Sc-doped rocksalt AlN with 16.7% of the cation sites substituted (zero stress, one Al40Sc8N48 special quasirandom structure (SQS)) was studied in r2SCAN+rVV10, where its volume per cation site equals 17.57 Å³.
BH adsorbed on Mo(111) (slab cell with a surface area of 1.2 nm²) was studied in rev-vdW-DF2, where its work function (11.6 per nm²) equals 4.85 eV, its mean Bader charge per adsorbate (11.6 per nm²) equals -0.56 e, its work function (14.1 per nm²) equals 4.56 eV, its mean Bader charge per adsorbate (14.1 per nm²) equals -0.48 e, its work function (17.5 per nm²) equals 4.68 eV and its mean Bader charge per adsorbate (17.5 per nm²) equals -0.36 e.
Within HSE06, a vacancy adjacent to H in an interstitial position in cubic diamond (C) (global-minimum configuration found for each charge state) is found to have a relaxation volume (charge +1, Fermi level at the valence band top) of 2.2 Å³, a relaxation volume (charge +1, Fermi level at the conduction band bottom) of 3.1 Å³, a slope of the formation energy with tensile biaxial strain in the (001) plane (charge +1, Fermi level at the valence band top, minimum over orientations) of -117 meV/%, a slope of the formation energy with tensile biaxial strain in the (001) plane (charge +1, Fermi level at the valence band top, maximum over orientations) of -114 meV/%, a slope of the formation energy with tensile strain under uniaxial stress along [110] (charge +1, Fermi level at the valence band top, minimum over orientations) of -111 meV/% and a slope of the formation energy with tensile strain under uniaxial stress along [110] (charge +1, Fermi level at the valence band top, maximum over orientations) of -5 meV/%.
the fragmentation of gaseous Ru(OH)3 into Ru(OH)2 and OH⁻ upon electron capture was studied in CCSD(T)//ωB97X-D3(BJ) (remark: not checked against measurements), where its thermochemical threshold energy at 0 K equals 1.24 eV.
gaseous CClBrI (name: bromochloroiodomethyl radical) was studied in ωB97X-D3(BJ), where its Hirshfeld charge on the C atom equals -0.10 e, its Hirshfeld charge on the Cl atom equals 0.01 e, its Hirshfeld charge on the Br atom equals 0.02 e, its Hirshfeld charge on the I atom equals 0.07 e, its Hirshfeld spin population on the C atom equals 0.61 and its Hirshfeld spin population on the Cl atom equals 0.15.
Within rev-vdW-DF2//r2SCAN+rVV10, the reaction RuO4 → RuO3* + O* at a full inhibitor layer of trichloro(propyl)silane (bound by Si(nPr)Cl3 → SiC3H7Cl2* + Cl*; 2.0 per nm²), less one molecule per cell, on clean (111) facet of Cu (in-plane cell area 1.48 nm²) (remark: not checked against measurements; the inhibitors move aside, over an unknown barrier) is found to have a reaction energy (from the separated reactants to the adsorbed products) of -2.06 eV.
Within PBEsol on r2SCAN geometries, the model's 82 O atoms bonded to two Si in the amorphous SiO2 in a stack of metal-insulator-metal stack (amorphous SiO2, TaN(001) electrodes, O excess of 4.0 atoms/nm²) (remark: atoms' shifts narrowly missed their lab check; one small model of the interface; the shift's zero is unsure by a few tenths of an eV) is found to have a mean initial-state O 1s binding-energy shift (relative to the mean line 3 to 5.5 Å from the metal in the amorphous SiO2) of -0.08 eV, a lowest initial-state O 1s binding-energy shift (relative to the mean line 3 to 5.5 Å from the metal in the amorphous SiO2) of -0.67 eV and a highest initial-state O 1s binding-energy shift (relative to the mean line 3 to 5.5 Å from the metal in the amorphous SiO2) of 0.51 eV.
Within r2SCAN+rVV10, t-Hf0.5Zr0.5O2:Sc (P42/nmc) with 12.5% Sc on the cation sublattice and 3.12% charge-compensating V_O on the O sublattice (ε_xx = ε_yy = -2% referred to the polar phase's (111) plane, this phase's own lowest-energy orientation, one SQS realization, Hf14Zr14Sc4O62) is found to have a density of 7.862 g/cm³ and an effective polar phonon frequency of 236 cm-1.
Within r2SCAN+rVV10, a slab model of the tetragonal HfO2 (100) surface (P42/nmc, free-standing, 8 cation layers) (HF adsorbed on both surfaces at 3 per 37 Å² each, indexed to lattice parameters 3.6, 3.6 and 5.2 Å) (remark: not checked against measurements; it may have no barrier to the lower form; only metastable) is found to have a mean cation Bader charge in cation layer 1 (counted from the surface, mean of both faces) of 2.69 e, a mean cation Bader charge in cation layer 2 (counted from the surface, mean of both faces) of 2.68 e, a mean cation Bader charge in cation layer 3 (counted from the surface, mean of both faces) of 2.67 e and a mean cation Bader charge in cation layer 4 (counted from the surface, mean of both faces) of 2.67 e.
Within DD-PBE0 on HSE06 geometries, Cu at the Zn position adjacent to F at the O position in wurtzite ZnO in P63mc, no. 186 (charge +1, spin 1/2, about Cs symmetry, nucleus: Zn with 4 O at 1.96 to 2.01 Å, 3.15 Å from the atom with the most spin, mean of 2 alike) (remark: the isotropic part lacks core polarization) is found to have an isotropic ⁶⁷Zn hyperfine coupling a of 0.75 MHz and an axial ⁶⁷Zn hyperfine coupling b (A∥ = a + 2b) of 0.66 MHz.
Within PBEsol ΔSCF on r2SCAN+rVV10 geometries, a surface O atom (bonded to 2 Zr, and to B of the adsorbate; level with the adsorbate-free surface's top heavy atom) beside reacted B2H6 (rearranged) on bare (-111) surface of monoclinic ZrO2 (θ = 0.75 nm⁻²) (remark: its lab check passed, but had no case like this; other products may be lower) is found to have a core-level O 1s binding energy (from the vacuum level of the adsorbate-free surface, calibrated to one measured line) of 536.04 eV and a core-level O 1s binding-energy shift (relative to the substrate's own line) of 0.70 eV.
Within ωB97M-V/SMD//B3LYP-D4, the first intermediate in the aqueous cleavage of the Ge-Si bond of Ge(SiH3)(OH)2-SiH3 (a cluster model of SiGe) by F⁻ (1 further explicit water, etchant at 1 mol/L, associative path; at this point: adduct) is found to have a Ge-Si Wiberg bond order (bond to the leaving group) of 0.94, an intrinsic atomic orbital charge on the central Ge of 0.89 e, an intrinsic atomic orbital charge on the leaving Si of 0.41 e and a Ge-F Wiberg bond order (new bond) of 0.18.